## aqueous [Co(C2H8N2)(H2O)4]³⁺, octahedral, singlet, ligand bound by 2 amine N; ligand, in any protonation state: ethylenediamine
B3LYP-D4/C-PCM with 12 explicit outer waters results
average bond distance between Co and the amine N of the ligand: 1.939 Å
mean cobalt–oxygen distance for inner-sphere water ligands: 1.945 Å
number of solute–outer water hydrogen bonds with the solute as donor: 9
hydrogen-bond number NHB (donor: outer waters, acceptor: solute): 2